Relaxed structures from a DFT study of interstitial H in amorphous In-Sn oxide (In:Sn = 9:1)

They can include metastable forms and reference structures, such as a clean host or a free molecule. Learned potentials proposed many of the starting structures, and made any amorphous part.

A periodic cell (HIn54O93Sn6, charge -1), relaxed in r2SCAN:
154
Lattice="12.6085 0 0 0 12.6085 0 0 0 12.6085" pbc="T T T"
In 6.199 1.658 0.036
O 12.191 8.62 0.124
H 10.123 12.144 0.269
O 10.171 6.707 0.445
O 5.96 11.038 0.503
In 5.966 4.769 0.741
In 12.31 6.328 0.699
In 8.368 11.223 0.733
In 4.275 9.726 0.758
O 2.809 11.134 0.778
O 0.333 11.98 0.777
In 1.125 9.869 0.863
In 11.902 2.905 0.992
In 2.403 0.554 1.106
O 9.837 3.896 1.239
O 7.524 0.371 1.51
O 4.674 1.038 1.526
O 2.2 6.374 1.517
In 10.566 8.831 1.518
O 1.189 2.268 1.74
O 6.768 3.001 1.692
In 8.746 2.158 1.803
In 2.268 4.199 1.825
O 0.026 4.691 2.05
O 4.764 8.14 2.041
In 6.971 8.139 1.974
In 9.243 5.757 2.055
O 10.769 1.387 2.247
O 4.39 4.32 2.168
O 7.085 5.875 2.289
Sn 5.841 12.155 2.347
O 9.774 11.047 2.412
O 12.186 9.994 2.495
In 11.668 12.04 2.483
O 8.992 7.928 2.638
O 11.847 7.275 2.674
O 2.153 9.204 2.83
O 7.131 10.475 2.834
Sn 3.048 7.43 2.954
O 2.195 0.301 3.219
In 5.269 2.688 3.16
O 4.574 10.852 3.161
In 1.063 1.987 3.941
O 8.855 2.695 3.855
O 2.291 3.71 3.95
O 6.01 0.862 3.955
In 12.157 5.509 3.978
In 0.285 8.742 4.034
O 9.947 5.665 4.083
In 5.963 5.924 4.113
O 6.71 7.999 4.116
In 2.755 11.107 4.116
O 1.497 6.821 4.216
In 8.697 10.963 4.182
O 12.201 0.325 4.366
In 10.495 1.604 4.525
O 11.886 3.224 4.566
O 4.07 6.707 4.587
In 5.789 9.776 4.603
O 5.59 3.999 4.792
In 8.857 7.495 4.787
In 8.81 4.252 5.218
O 9.482 9.403 5.212
O 1.087 10.418 5.16
O 9.239 0.023 5.325
In 2.493 5.233 5.377
O 7.571 5.932 5.528
O 3.953 9.766 5.619
O 6.948 11.191 5.624
O 11.836 7.954 5.686
In 6.999 0.807 5.812
O 3.041 12.511 5.941
O 0.368 5.222 6.024
In 0.721 12.251 6.141
O 1.095 1.839 6.241
O 7.685 2.775 6.284
In 12.132 3.374 6.735
In 4.191 8.022 6.756
O 10.527 1.747 6.924
O 5.254 1.783 6.884
In 3.086 1.885 6.941
In 5.78 3.898 6.904
O 3.402 4.043 6.888
O 6.291 8.684 6.948
O 10.153 4.434 6.963
In 10.581 9.199 6.967
O 11.574 11.452 7.117
O 2.475 6.7 7.177
In 0.417 7.121 7.171
O 9.225 7.433 7.183
O 5.1 6.191 7.332
In 3.581 11.101 7.425
Sn 9.823 12.461 7.414
In 7.153 6.868 7.657
In 7.107 10.515 7.711
O 7.842 0.222 7.751
In 8.845 3.011 7.996
O 7.468 4.751 8.063
O 9.259 10.482 8.09
O 1.681 11.816 8.108
O 12.165 8.85 8.308
O 3.432 9.228 8.315
O 5.41 11.659 8.333
In 10.124 6.025 8.413
Sn 3.541 5.505 8.54
O 12.552 3.268 8.802
O 12.144 6.243 8.848
In 5.574 1.124 8.883
O 3.454 1.595 9.05
In 0.007 10.862 8.97
O 4.903 4.145 9.153
O 10.19 0.235 9.377
O 7.194 2.406 9.352
O 2.27 4.54 9.697
O 7.235 9.744 9.742
In 11.609 1.778 9.789
O 9.746 2.778 9.839
O 7.063 6.679 9.802
O 3.584 7.088 10.014
In 2.349 0.149 10.145
In 6.736 4.411 10.135
O 9.925 8.136 10.145
O 0.262 0.073 10.194
In 0.275 4.825 10.261
O 9.637 5.424 10.261
Sn 3.05 9.209 10.315
O 1.113 9.642 10.346
In 8.459 1.012 10.416
Sn 9.177 10.027 10.394
O 3.607 11.181 10.362
O 11.154 10.512 10.54
In 12.073 8.291 10.574
In 5.868 11.073 10.796
O 5.992 0.525 10.867
In 3.418 3.182 10.932
In 5.698 7.435 11.081
O 8.24 11.681 11.185
O 4.903 9.272 11.285
O 0.655 6.62 11.379
In 8.739 6.916 11.46
O 5.372 3.331 11.714
In 9.635 3.854 11.684
O 2.682 1.381 11.781
In 11.559 12.21 11.84
O 11.378 1.725 11.89
O 11.768 4.383 11.971
O 7.686 4.95 11.968
In 2.738 6.407 12.022
O 8.344 2.085 12.201
O 2.308 4.328 12.328
O 4.783 6.064 12.267
O 2.652 8.596 12.337
O 9.266 9.557 12.508
O 7.164 7.811 12.561

A periodic cell (HIn54O93Sn6, charge -1), relaxed in HSE06:
154
Lattice="12.6085 0 0 0 12.6085 0 0 0 12.6085" pbc="T T T"
In 6.219 1.653 0.025
O 12.228 8.614 0.121
O 9.225 9.552 0.126
O 10.165 6.68 0.434
O 5.879 11.04 0.483
H 10.552 11.705 0.567
In 5.938 4.742 0.724
In 12.29 6.275 0.661
In 4.261 9.687 0.709
O 0.448 12.025 0.828
In 1.119 9.876 0.911
O 2.827 11.094 0.903
In 11.895 2.883 0.956
In 8.472 11.286 0.958
In 2.415 0.546 1.094
O 9.813 3.925 1.201
O 7.472 0.417 1.491
O 4.688 1.025 1.483
O 2.208 6.356 1.504
In 10.614 8.707 1.523
O 1.186 2.274 1.707
O 6.774 3.02 1.679
In 8.748 2.187 1.79
In 2.257 4.185 1.794
O 0.002 4.678 2.009
In 9.211 5.741 2.043
O 4.741 8.162 2.04
In 6.961 8.154 1.953
O 4.361 4.222 2.112
O 10.781 1.449 2.204
O 7.051 5.883 2.267
Sn 5.817 12.145 2.314
O 12.094 9.987 2.488
In 11.676 12.073 2.455
O 8.97 7.891 2.613
O 9.723 11.372 2.644
O 11.864 7.249 2.657
O 2.108 9.182 2.828
O 7.153 10.486 2.779
Sn 3.021 7.423 2.939
In 5.293 2.675 3.139
O 2.271 0.39 3.223
O 4.593 10.884 3.233
O 8.867 2.705 3.839
O 6.006 0.859 3.929
In 1.062 2.013 3.918
O 2.21 3.774 3.921
In 12.174 5.479 3.947
In 0.279 8.763 4.028
O 9.948 5.654 4.057
In 5.959 5.929 4.099
O 6.692 8.019 4.107
In 2.754 11.177 4.09
O 1.481 6.828 4.206
O 12.22 0.358 4.328
In 8.645 10.944 4.297
In 10.49 1.592 4.487
O 4.054 6.657 4.513
O 11.878 3.215 4.565
In 5.756 9.772 4.604
In 8.836 7.469 4.734
O 5.59 4.005 4.763
O 9.526 9.328 5.135
O 1.094 10.484 5.095
In 8.817 4.25 5.204
O 9.198 0.067 5.344
In 2.48 5.251 5.363
O 7.576 5.934 5.495
O 6.91 11.175 5.617
O 11.889 8.008 5.705
O 3.956 9.722 5.654
In 6.997 0.829 5.774
O 3.04 12.51 5.945
O 0.35 5.22 6.009
In 0.724 12.278 6.135
O 1.121 1.846 6.233
O 7.671 2.796 6.259
In 12.129 3.356 6.718
In 4.213 8.039 6.843
O 5.255 1.794 6.866
O 10.506 1.757 6.899
In 3.102 1.885 6.947
In 5.778 3.899 6.873
O 3.401 4.05 6.862
O 10.135 4.4 6.94
In 10.538 9.151 6.956
O 6.306 8.698 7.073
O 11.618 11.539 7.141
O 2.47 6.704 7.18
In 0.41 7.11 7.168
O 9.232 7.391 7.215
O 5.092 6.198 7.323
In 3.573 11.092 7.392
Sn 9.798 12.469 7.369
O 7.777 0.259 7.716
In 7.161 6.858 7.66
O 9.226 10.537 7.799
In 7.116 10.562 7.752
In 8.832 2.965 7.972
O 7.461 4.751 8.048
O 1.702 11.796 8.121
O 12.097 8.838 8.33
O 3.422 9.251 8.343
In 10.129 5.942 8.377
O 5.365 11.626 8.366
Sn 3.525 5.482 8.518
In 5.644 1.087 8.835
O 12.512 3.23 8.79
O 12.134 6.198 8.805
In 12.597 10.858 8.948
O 3.511 1.551 9.033
O 4.899 4.161 9.134
O 10.12 0.254 9.318
O 7.201 2.413 9.339
O 2.26 4.487 9.656
In 11.564 1.744 9.777
O 9.735 2.8 9.826
O 7.047 6.712 9.792
O 7.377 10.077 9.87
O 3.551 7.052 10.004
In 2.345 0.147 10.101
In 6.724 4.39 10.098
O 0.259 0.071 10.178
In 0.272 4.797 10.223
O 9.65 5.462 10.255
O 9.894 8.227 10.305
Sn 3.03 9.193 10.314
O 1.104 9.616 10.293
In 8.468 1.02 10.455
O 3.564 11.172 10.486
In 12.063 8.308 10.582
O 11.174 10.541 10.566
Sn 9.217 10.084 10.717
O 6.186 0.484 10.829
In 5.747 11.09 10.838
In 3.406 3.169 10.933
In 5.664 7.367 11.094
O 4.907 9.219 11.215
O 0.614 6.593 11.357
In 8.702 6.896 11.447
O 8.657 11.842 11.512
O 5.359 3.294 11.69
In 9.616 3.876 11.658
O 2.691 1.357 11.751
O 11.331 1.654 11.878
O 11.763 4.319 11.921
O 7.64 4.958 11.917
In 11.639 12.201 11.881
In 2.704 6.4 12.008
O 8.338 2.145 12.201
O 2.289 4.33 12.295
O 4.741 6.044 12.291
O 2.644 8.59 12.308
O 7.141 7.806 12.542

A periodic cell (HIn54O93Sn6, charge +1), relaxed in r2SCAN:
154
Lattice="12.6085 0 0 0 12.6085 0 0 0 12.6085" pbc="T T T"
In 6.206 1.629 0.058
O 7.002 7.798 0.068
O 12.149 8.584 0.088
H 6.269 7.142 0.15
O 10.116 6.687 0.426
O 5.901 11.017 0.459
In 5.946 4.731 0.741
In 12.277 6.286 0.681
In 4.254 9.661 0.724
O 0.17 11.879 0.692
In 1.076 9.831 0.841
In 8.24 11.11 0.787
O 2.767 11.084 0.862
In 11.88 2.855 0.997
In 2.428 0.537 1.074
O 9.831 3.911 1.26
O 7.476 0.348 1.487
O 4.64 1.013 1.492
O 2.244 6.351 1.526
In 10.566 8.793 1.511
O 1.189 2.23 1.703
O 6.742 2.995 1.718
In 8.725 2.164 1.805
In 2.263 4.17 1.803
O 0.051 4.653 2.029
In 9.211 5.766 2.067
O 4.778 8.143 2.073
In 6.976 8.232 2.142
O 10.739 1.343 2.22
O 4.383 4.336 2.151
O 7.056 5.913 2.286
O 9.788 11.058 2.276
Sn 5.791 12.162 2.354
O 12.174 9.952 2.506
In 11.706 12.01 2.508
O 11.838 7.229 2.639
O 9 7.931 2.666
O 7.163 10.441 2.748
O 2.145 9.163 2.838
Sn 3.063 7.403 2.977
O 2.133 0.234 3.168
In 5.233 2.722 3.185
O 4.613 10.833 3.225
O 5.974 0.882 3.933
In 1.083 1.959 3.925
O 8.827 2.667 3.866
O 2.362 3.639 3.93
In 12.164 5.477 3.959
In 0.283 8.7 4.029
O 9.955 5.643 4.078
In 5.989 5.936 4.139
In 8.726 10.95 4.119
In 2.724 11.049 4.058
O 1.497 6.767 4.201
O 6.737 8.021 4.239
O 12.203 0.323 4.358
In 10.501 1.605 4.493
O 11.906 3.212 4.538
O 4.083 6.686 4.608
In 5.777 9.777 4.711
O 5.609 4.013 4.808
In 8.962 7.479 4.828
O 9.578 9.422 5.129
In 8.835 4.239 5.222
O 1.074 10.396 5.155
O 9.247 0.016 5.266
In 2.502 5.188 5.347
O 7.6 5.926 5.555
O 11.814 7.885 5.644
O 3.913 9.713 5.64
O 6.985 11.201 5.576
In 7.04 0.845 5.736
O 3.046 12.486 5.902
O 0.389 5.184 6.022
In 0.742 12.247 6.119
O 1.126 1.829 6.237
O 7.698 2.808 6.317
In 12.139 3.348 6.718
In 4.182 7.994 6.799
In 3.131 1.842 6.926
O 5.289 1.771 6.862
O 10.494 1.764 6.878
In 5.817 3.893 6.916
O 3.444 4.015 6.87
In 10.624 9.234 6.919
O 10.163 4.456 6.978
O 6.285 8.749 7.048
In 0.412 7.094 7.14
O 9.273 7.45 7.136
O 11.602 11.493 7.109
O 2.472 6.667 7.157
O 5.118 6.205 7.408
In 3.576 11.067 7.373
Sn 9.815 12.466 7.364
In 7.201 6.888 7.593
O 7.792 0.197 7.671
In 7.149 10.592 7.733
In 8.889 3.025 8.018
O 9.29 10.496 8.014
O 1.729 11.816 8.118
O 7.463 4.782 8.163
O 12.209 8.867 8.233
In 10.129 6.049 8.422
O 3.44 9.226 8.352
O 5.355 11.596 8.409
Sn 3.485 5.421 8.485
In 5.692 1.05 8.829
O 12.486 3.284 8.792
O 12.155 6.311 8.889
In 0.037 10.855 8.932
O 3.559 1.552 9.048
O 4.89 4.171 9.219
O 10.133 0.281 9.313
O 7.236 2.368 9.332
O 2.229 4.436 9.636
O 7.259 7.034 9.735
In 11.582 1.796 9.809
O 9.739 2.83 9.894
O 7.397 10.281 9.912
O 3.504 7.006 9.97
O 0.226 0.098 10.145
In 2.313 0.177 10.088
O 9.947 8.198 10.119
In 6.747 4.272 10.171
In 0.271 4.816 10.247
O 9.703 5.512 10.305
Sn 3.001 9.207 10.321
O 1.086 9.6 10.328
In 8.524 1.03 10.529
In 12.095 8.207 10.508
Sn 9.295 10.1 10.474
O 11.252 10.482 10.53
O 3.513 11.183 10.521
In 5.521 7.311 10.63
In 5.641 11.094 10.781
O 6.329 0.435 10.868
In 3.44 3.147 10.878
O 4.911 9.169 11.173
O 0.685 6.573 11.405
In 8.713 7.019 11.433
O 9.203 11.914 11.644
O 2.703 1.356 11.75
O 5.386 3.29 11.718
In 9.629 3.95 11.713
In 11.448 12.185 11.769
O 11.268 1.639 11.922
O 7.631 5.053 11.914
O 11.79 4.311 11.967
In 2.778 6.392 12.064
O 8.301 2.203 12.233
O 2.429 4.323 12.309
O 4.915 6.206 12.255
O 2.65 8.578 12.325
O 9.104 9.412 12.492

A periodic cell (HIn54O93Sn6, charge +1), relaxed in HSE06:
154
Lattice="12.6085 0 0 0 12.6085 0 0 0 12.6085" pbc="T T T"
In 6.235 1.621 0.049
H 6.312 7.137 0.118
O 7.053 7.778 0.053
O 12.162 8.582 0.101
O 9.13 9.49 0.081
O 10.094 6.673 0.415
O 5.871 11.017 0.486
In 12.234 6.247 0.641
In 5.925 4.713 0.719
In 4.223 9.694 0.722
O 0.126 11.859 0.718
In 1.05 9.845 0.874
O 2.732 11.108 0.889
In 8.331 11.201 0.928
In 11.898 2.857 0.967
In 2.479 0.575 1.078
O 9.827 3.922 1.212
O 7.457 0.382 1.498
O 4.673 1.001 1.482
O 2.302 6.347 1.538
In 10.593 8.707 1.54
O 1.206 2.244 1.682
O 6.786 3.008 1.691
In 8.758 2.178 1.787
In 2.269 4.179 1.787
O 0.047 4.654 1.994
In 9.179 5.745 2.045
O 4.374 4.22 2.097
O 4.77 8.2 2.075
In 6.971 8.257 2.112
O 10.773 1.383 2.192
O 7.03 5.912 2.262
O 9.771 11.225 2.449
Sn 5.794 12.149 2.351
O 12.119 9.936 2.522
In 11.704 12.021 2.533
O 11.852 7.203 2.624
O 8.977 7.9 2.651
O 2.133 9.182 2.829
O 7.171 10.458 2.761
Sn 3.06 7.433 2.977
In 5.305 2.697 3.149
O 2.192 0.307 3.176
O 4.613 10.864 3.269
O 8.868 2.683 3.838
O 5.996 0.87 3.928
In 1.086 1.99 3.914
O 2.268 3.724 3.917
In 12.179 5.466 3.929
In 0.298 8.721 4.036
O 9.948 5.638 4.051
In 5.988 5.946 4.112
In 2.729 11.114 4.06
O 1.498 6.813 4.201
O 6.72 8.031 4.214
In 8.706 10.931 4.213
O 12.225 0.351 4.349
In 10.505 1.598 4.482
O 11.901 3.207 4.545
O 4.079 6.652 4.552
In 5.758 9.772 4.707
O 5.622 4.016 4.752
In 8.921 7.454 4.79
O 9.591 9.352 5.093
O 1.087 10.453 5.115
In 8.837 4.235 5.198
O 9.238 0.036 5.283
In 2.493 5.223 5.346
O 7.592 5.92 5.529
O 6.968 11.18 5.588
In 7.038 0.826 5.739
O 11.873 7.943 5.675
O 3.933 9.691 5.681
O 3.055 12.485 5.929
O 0.37 5.201 6.004
In 0.753 12.267 6.136
O 1.15 1.839 6.234
O 7.699 2.793 6.266
In 12.139 3.348 6.7
In 5.813 3.875 6.836
In 3.14 1.845 6.937
O 5.291 1.775 6.861
O 10.495 1.753 6.888
O 3.477 4.027 6.857
In 4.205 8.013 6.873
In 10.592 9.184 6.917
O 10.128 4.412 6.952
O 6.309 8.723 7.103
O 11.637 11.545 7.135
O 2.471 6.672 7.162
In 0.419 7.102 7.152
O 9.273 7.395 7.16
Sn 9.813 12.46 7.346
O 5.097 6.213 7.43
In 3.584 11.069 7.386
In 7.199 6.851 7.603
O 7.78 0.224 7.669
O 9.261 10.525 7.794
In 7.164 10.579 7.75
In 8.846 2.979 7.988
O 7.378 4.729 8.113
O 1.741 11.791 8.134
O 12.145 8.86 8.277
In 10.164 5.971 8.373
O 3.442 9.243 8.383
O 5.375 11.566 8.42
Sn 3.469 5.415 8.486
In 5.704 1.018 8.815
O 12.432 3.293 8.771
O 12.153 6.289 8.865
In 0.02 10.854 8.931
O 3.578 1.518 9.026
O 10.109 0.245 9.308
O 7.211 2.353 9.333
O 4.82 4.227 9.345
O 2.194 4.405 9.589
In 11.559 1.77 9.748
O 7.209 6.961 9.738
O 9.712 2.787 9.852
O 3.474 7.01 9.979
O 7.495 10.331 9.953
O 0.237 0.104 10.126
In 2.328 0.174 10.089
In 6.723 4.246 10.148
In 0.274 4.814 10.231
O 9.668 5.455 10.236
O 9.924 8.219 10.281
Sn 3.002 9.235 10.337
O 1.088 9.601 10.306
In 8.519 0.994 10.515
In 12.094 8.233 10.534
In 5.48 7.287 10.621
O 11.238 10.504 10.556
O 3.537 11.194 10.557
Sn 9.304 10.085 10.716
In 5.68 11.075 10.812
O 6.354 0.412 10.867
In 3.441 3.177 10.887
O 4.925 9.162 11.155
O 0.664 6.577 11.398
In 8.685 6.906 11.396
O 2.704 1.373 11.736
O 5.388 3.26 11.735
In 9.635 3.896 11.669
O 9.246 11.943 11.733
In 11.484 12.224 11.764
O 11.306 1.669 11.873
O 11.777 4.324 11.937
O 7.624 5 11.882
In 2.768 6.421 12.074
O 8.331 2.166 12.217
O 2.421 4.361 12.288
O 4.915 6.221 12.273
O 2.649 8.606 12.32

A periodic cell (HIn54O93Sn6, charge +1), relaxed in r2SCAN:
154
Lattice="12.6085 0 0 0 12.6085 0 0 0 12.6085" pbc="T T T"
In 6.21 1.681 0.024
O 10.171 6.738 0.466
O 5.904 11.071 0.454
In 5.966 4.769 0.718
In 12.233 6.103 0.68
In 4.241 9.724 0.747
O 0.133 11.9 0.705
O 2.768 11.149 0.811
In 8.238 11.129 0.821
In 1.118 9.886 0.894
In 11.87 2.81 1.028
In 2.441 0.571 1.106
O 9.838 3.921 1.264
O 7.483 0.385 1.481
O 4.642 1.056 1.48
O 2.179 6.337 1.506
In 10.552 8.77 1.559
O 1.18 2.214 1.721
O 6.732 3.017 1.692
In 8.709 2.186 1.814
In 2.236 4.164 1.812
O 4.744 8.136 2.015
In 6.933 8.109 1.996
O 4.344 4.295 2.072
O 0.024 4.593 2.107
In 9.204 5.765 2.061
O 10.718 1.339 2.224
O 7.052 5.869 2.295
O 9.78 11.069 2.331
Sn 5.797 12.193 2.334
O 11.895 7.253 2.528
O 12.178 9.938 2.494
In 11.685 12.001 2.527
O 8.961 7.91 2.661
O 2.152 9.184 2.821
O 7.136 10.487 2.767
Sn 3.037 7.399 2.926
In 5.189 2.718 3.136
O 4.575 10.852 3.145
O 2.148 0.245 3.195
O 5.958 0.899 3.923
In 1.076 1.957 3.944
O 8.816 2.67 3.89
O 2.365 3.631 3.934
In 12.154 5.51 3.981
In 0.301 8.711 4.031
O 9.962 5.667 4.068
In 5.969 5.945 4.146
O 6.701 8.017 4.15
In 8.697 10.963 4.143
In 2.747 11.075 4.109
O 1.48 6.782 4.188
O 12.192 0.303 4.37
In 10.496 1.599 4.501
O 11.908 3.182 4.547
O 4.054 6.694 4.557
In 5.784 9.8 4.601
O 5.51 4.024 4.755
In 8.878 7.483 4.812
O 9.534 9.407 5.129
In 8.839 4.26 5.221
O 1.08 10.387 5.159
O 9.231 0.026 5.276
In 2.524 5.197 5.335
O 7.573 5.918 5.549
O 11.799 7.848 5.591
O 3.956 9.753 5.616
O 6.944 11.211 5.584
In 7 0.856 5.741
O 3.024 12.483 5.923
O 0.415 5.165 5.998
In 0.721 12.226 6.14
O 1.103 1.807 6.25
O 7.593 2.889 6.322
In 12.166 3.334 6.715
O 5.238 1.734 6.849
In 5.695 3.873 6.84
In 4.214 8.028 6.77
O 10.493 1.73 6.901
O 3.387 4.022 6.881
O 10.235 4.378 6.895
In 10.55 9.161 6.92
In 3.088 1.848 6.955
In 0.402 7.051 7.087
O 6.313 8.749 7.059
O 11.599 11.475 7.143
O 2.495 6.69 7.158
O 9.269 7.399 7.15
O 5.153 6.196 7.275
In 3.586 11.088 7.4
Sn 9.808 12.436 7.364
O 7.797 0.245 7.663
In 7.188 6.907 7.664
In 7.119 10.611 7.736
In 8.886 2.946 7.965
O 9.26 10.496 7.996
O 1.71 11.808 8.128
O 12.168 8.833 8.171
O 7.916 4.915 8.27
O 3.479 9.237 8.328
In 10 5.857 8.418
O 5.358 11.652 8.435
Sn 3.567 5.494 8.503
O 12.584 3.253 8.801
O 12.131 6.234 8.83
In 5.666 1.137 8.853
O 5.071 4.189 8.961
In 0.037 10.817 8.954
O 3.529 1.595 9.075
O 10.11 0.283 9.319
O 7.248 2.427 9.319
O 2.331 4.508 9.685
In 11.578 1.785 9.765
O 9.778 2.884 9.845
O 7.094 6.829 9.809
O 7.376 10.28 9.929
O 3.55 7.051 10.014
In 2.295 0.187 10.092
In 6.807 4.422 10.097
O 9.898 8.254 10.115
O 0.21 0.09 10.156
In 12.055 7.995 10.235
O 1.057 9.423 10.213
In 0.303 4.776 10.265
Sn 3.004 9.147 10.297
O 9.964 5.609 10.439
In 8.506 1.067 10.508
Sn 9.273 10.141 10.517
O 3.461 11.16 10.464
O 11.25 10.512 10.583
In 5.604 11.133 10.761
O 6.311 0.47 10.853
In 3.388 3.161 10.978
In 5.671 7.394 11.115
O 4.865 9.24 11.243
O 0.577 6.594 11.432
In 8.748 7.015 11.456
O 5.376 3.316 11.624
O 9.166 11.96 11.645
In 9.652 3.935 11.703
O 2.681 1.35 11.769
In 11.409 12.254 11.787
O 11.242 1.688 11.898
O 7.692 5.021 11.917
H 11.702 9.62 11.944
O 11.832 4.275 12.013
In 2.697 6.396 12.033
O 8.318 2.215 12.225
O 2.224 4.318 12.302
O 4.737 6.019 12.256
O 2.594 8.605 12.352
O 12.06 8.912 12.534
O 9.227 9.517 12.548
O 7.13 7.816 12.583

A periodic cell (HIn54O93Sn6, charge +1), relaxed in HSE06:
154
Lattice="12.6085 0 0 0 12.6085 0 0 0 12.6085" pbc="T T T"
In 6.226 1.68 0.009
O 9.237 9.559 0.093
O 10.146 6.709 0.453
O 5.891 11.068 0.474
In 12.19 6.062 0.642
In 5.939 4.743 0.694
In 4.223 9.754 0.721
O 0.096 11.877 0.74
In 1.102 9.896 0.933
O 2.742 11.162 0.85
In 8.299 11.195 0.936
In 11.885 2.799 1
In 2.486 0.596 1.124
O 9.83 3.924 1.223
O 7.468 0.418 1.482
O 4.673 1.042 1.463
O 2.227 6.329 1.514
In 10.576 8.691 1.574
O 1.188 2.217 1.707
O 6.76 3.026 1.663
In 8.729 2.193 1.801
In 2.232 4.17 1.803
O 4.331 4.177 2.014
In 9.18 5.737 2.047
In 6.913 8.086 1.957
O 4.732 8.191 2.004
O 0.013 4.585 2.075
O 10.734 1.368 2.206
O 7.022 5.863 2.273
Sn 5.804 12.19 2.333
O 11.903 7.214 2.497
O 12.128 9.916 2.519
O 9.761 11.195 2.458
O 8.932 7.878 2.627
In 11.676 12.003 2.553
O 2.136 9.194 2.816
O 7.139 10.534 2.794
Sn 3.031 7.424 2.917
In 5.253 2.706 3.116
O 2.216 0.322 3.22
O 4.574 10.891 3.187
O 5.982 0.901 3.919
In 1.078 1.986 3.938
O 8.848 2.699 3.871
O 2.281 3.708 3.92
In 12.166 5.506 3.946
O 9.96 5.666 4.044
In 0.322 8.739 4.049
In 5.964 5.949 4.138
O 6.678 8.027 4.118
In 2.764 11.145 4.132
O 1.472 6.821 4.181
In 8.682 10.961 4.22
O 12.211 0.326 4.359
In 10.499 1.602 4.484
O 4.043 6.656 4.49
O 11.907 3.176 4.556
In 5.773 9.808 4.585
O 5.516 4.026 4.729
In 8.84 7.469 4.759
O 9.541 9.348 5.082
O 1.097 10.446 5.128
In 8.847 4.264 5.218
O 9.229 0.053 5.285
In 2.506 5.231 5.329
O 7.577 5.923 5.517
O 11.845 7.899 5.616
O 6.928 11.202 5.594
In 6.994 0.854 5.748
O 3.983 9.744 5.651
O 0.392 5.186 5.981
O 3.031 12.486 5.961
In 0.729 12.249 6.16
O 1.119 1.817 6.253
O 7.581 2.898 6.301
In 12.164 3.34 6.705
In 5.675 3.856 6.808
In 4.24 8.054 6.836
O 5.232 1.732 6.853
O 10.486 1.734 6.917
O 3.381 4.033 6.858
O 10.225 4.356 6.881
In 10.514 9.112 6.904
In 3.088 1.856 6.975
In 0.399 7.052 7.096
O 6.335 8.736 7.12
O 2.492 6.698 7.168
O 9.268 7.363 7.176
O 11.634 11.546 7.178
O 5.142 6.212 7.265
In 3.594 11.092 7.42
Sn 9.807 12.444 7.351
O 7.793 0.276 7.652
In 7.192 6.886 7.672
In 7.136 10.609 7.742
O 9.238 10.522 7.787
In 8.861 2.918 7.951
O 12.107 8.836 8.191
O 1.721 11.78 8.151
O 7.921 4.901 8.258
In 10.006 5.809 8.398
O 3.485 9.253 8.357
Sn 3.568 5.485 8.491
O 5.378 11.631 8.452
In 5.672 1.118 8.848
O 12.554 3.253 8.793
O 12.128 6.233 8.828
O 5.083 4.198 8.913
In 0.017 10.813 8.957
O 3.536 1.559 9.069
O 10.086 0.256 9.319
O 7.238 2.411 9.321
In 11.56 1.763 9.73
O 2.342 4.479 9.665
O 9.764 2.851 9.822
O 7.062 6.794 9.807
O 3.541 7.04 10.016
O 7.468 10.336 9.953
O 0.215 0.089 10.148
In 2.302 0.167 10.099
In 6.801 4.399 10.064
In 0.318 4.77 10.248
In 12.051 7.992 10.231
O 9.895 8.267 10.237
O 1.056 9.401 10.178
Sn 3.001 9.155 10.308
O 9.941 5.572 10.409
In 8.506 1.033 10.505
O 3.476 11.157 10.504
O 11.243 10.521 10.619
Sn 9.282 10.119 10.717
In 5.639 11.118 10.772
O 6.324 0.455 10.852
In 3.363 3.156 11.006
In 5.662 7.382 11.117
O 4.879 9.233 11.225
O 0.562 6.586 11.428
In 8.721 6.932 11.433
O 5.355 3.298 11.608
In 9.652 3.896 11.672
O 9.2 11.972 11.722
O 2.666 1.345 11.768
In 11.441 12.27 11.792
O 11.266 1.691 11.868
O 7.668 4.979 11.885
O 11.829 4.261 11.979
In 2.69 6.413 12.041
H 11.735 9.617 11.963
O 8.33 2.19 12.207
O 2.214 4.342 12.291
O 4.73 6.039 12.282
O 2.594 8.625 12.341
O 7.152 7.817 12.547
O 12.082 8.912 12.553
